{"formula": "CuZn2GaS4 (copper zinc gallium sulfide)", "sg": "I-42m", "xc": "HSE06", "calculated least direct gap [eV]": 2.63}
{"formula": "double perovskite Cs2AgInBr6", "sg": "Fm-3m", "xc": "perturbation theory for the dielectric response (r2SCAN)", "electronic permittivity behind the polarons": 4.14}
{"formula": "Cs2SbI5", "sg": "P4/mmm", "xc": "r2SCAN", "density [g/cm³]": 3.97, "energy above competing phases [meV/atom]": 41, "cohesive energy [eV/atom]": 2.37}
{"formula": "K2SeS4", "sg": "C2/m", "xc": "r2SCAN+rVV10", "static permittivity": 35.4}
{"formula": "CaLa3ON3", "sg": "R3m", "xc": "r2SCAN+rVV10", "net moment [μB per atom]": 0.00}
{"formula": "LaY4Co4 intermetallic", "sg": "P-3m1", "xc": "PBEsol", "density [g/cm³]": 5.81, "states at Fermi level [per eV per atom]": 1.19}
{"formula": "NaMg4(AsO4)3", "sg": "I-42d", "case": "temperature: 300, mass of: As, mass: 50.9", "xc": "Boltzmann equation in r2SCAN, with As's mass set to 50.9", "mean lattice thermal conductivity at 300 K by the Boltzmann equation in r2SCAN, with one element's mass changed [W/(m K)]": 6.07, "lattice thermal conductivity in its best direction at 300 K by the Boltzmann equation in r2SCAN, with one element's mass changed [W/(m K)]": 6.80, "lattice thermal conductivity in its worst direction at 300 K by the Boltzmann equation in r2SCAN, with one element's mass changed [W/(m K)]": 4.60, "ratio of the best direction's lattice thermal conductivity to the worst's at 300 K by the Boltzmann equation in r2SCAN, with one element's mass changed": 1.48, "mean lattice thermal conductivity with one isotope of each element at 300 K by the Boltzmann equation in r2SCAN, with one element's mass changed [W/(m K)]": 6.08, "mean width of the phonons, as a share of their frequency, at 300 K by the Boltzmann equation in r2SCAN, with one element's mass changed [%]": 1.4}
{"formula": "Y2MgPt intermetallic", "sg": "Fm-3m", "xc": "r2SCAN, from the optical spectrum", "plasma energy of the free electrons [eV]": 2.75}
{"formula": "NaGa2Al2 intermetallic", "sg": "I4/mmm", "xc": "LDA", "net moment [μB per atom]": 0.00}
{"formula": "Ag2HgTeI2", "sg": "Cmc2_1", "xc": "HSE06 with spin-orbit coupling", "band gap with spin-orbit coupling in HSE06 [eV]": 2.08, "spin splitting at the valence edge in HSE06 [meV]": 63, "spin splitting at the conduction edge in HSE06 [meV]": 27, "Rashba coefficient of the conduction edge in HSE06 [eV Å]": 0.28, "share of the conduction edge's spins on one axis in HSE06 [%]": 88, "overall share of the conduction edge's spins on one axis in HSE06 [%]": 88}
{"formula": "LaCuTe2", "sg": "P3m1", "xc": "r2SCAN", "electronic permittivity": 10.51}
{"formula": "ZrCoAl intermetallic", "sg": "P-62m", "xc": "r2SCAN, from the Fermi surface", "mean plasma frequency [eV]": 2.68}